Crystal; Symmetry; Case; Method; Adsorption energy of the undissociated H₂O molecule with the r²SCAN meta-GGA [eV]
orthorhombic Ta₉Nb₃In₅C₈; Pmm2; (010) surface; r2SCAN; -0.29
tetragonal Zn₃In₃As₄Te₂; P4̄m2; (116) surface; r2SCAN; -0.76
Ti2MoAu2; I4/mmm; (001) surface; r2SCAN; -0.30
tetragonal Ru₄ZnGa₂Sn; P4/mmm; (112) surface; r2SCAN; -0.48
Li2LaOs2O7; Cmc21; (100) surface; r2SCAN; -1.09
trigonal Ta₂HgC; P3̄m1; (0001) surface; r2SCAN; -0.20
monoclinic V₅S₆; C2/m; (001) surface; r2SCAN; -0.88
TaNb2AuC2S; R3m; (0001) surface; r2SCAN; -0.28
orthorhombic Mg₅IrPt₅Zn; Imm2; (132) surface; r2SCAN; -0.74
Ni5Pt3; R-3m; (10-11) surface; r2SCAN; -0.45
hexagonal Nb₂Fe₉Ni₃P₇; P6̄; (123̄1) surface; r2SCAN; -0.85
rhombohedral NiPt; R3̄m; (011̄2) surface; r2SCAN; -0.56
rhombohedral Ta₂Ag₂Al₂C; R3̄m; (0001) surface; r2SCAN; -0.28
hexagonal Zr₄Pb₃C₂; P6̄m2; (0001) surface; r2SCAN; -0.09
orthorhombic Co₅Ni₃Pt₇; Cmmm; (100) surface; r2SCAN; -0.60
orthorhombic Mn₈Ir₉Au₅Al₄; Amm2; (001) surface; r2SCAN; -0.24
hexagonal Hg₃Ti₆N₄; P6₃/mmc; (0001) surface; r2SCAN; -0.22
orthorhombic Nb₆AuBi; Cmcm; (010) surface; r2SCAN; -0.19
hexagonal Ti₁₂Tl₅C₈; P6̄m2; (0001) surface; r2SCAN; -0.14
rock-salt MnN; Fm-3m; (100) surface; r2SCAN; -0.37
Ta6Au5C4; R-3m; (0001) surface; r2SCAN; -0.29
Bi3Se2S2; C2/m; (111) surface; r2SCAN; -0.42
tetragonal WIr; P4/mmm; (101) surface; r2SCAN; -0.72
rock-salt TaC; Fm-3m; (100) surface; r2SCAN; -0.63
triclinic Ag₁₃Zn₂; P1̄; (010) surface; r2SCAN; -0.47
rhombohedral Zr₃Hg₂N₂; R3̄m; (0001) surface; r2SCAN; -0.25
tetragonal K₂MgAlGe₂; P4̄m2; (001) surface; r2SCAN; -0.61
orthorhombic La₃Ir₂Zn; Pnma; (100) surface; r2SCAN; -0.65
orthorhombic Ti₂TaNbRe₂Au₂; Pmma; (001) surface; r2SCAN; -0.30
PbLa3Sb4Se4S8; P1; (100) surface; r2SCAN; -0.86
cubic Ni₅Zn₈; I4̄3m; (110) surface; r2SCAN; -0.45
Mg2In12Sn10PTe23; Imm2; (103) surface; r2SCAN; -0.76